Simulation summary

crystal & symmetry & functional & cell volume per atom [Å³/atom] \\
\hline
Ta2V3Cr & R-3m & HSE12s & 14.4 \\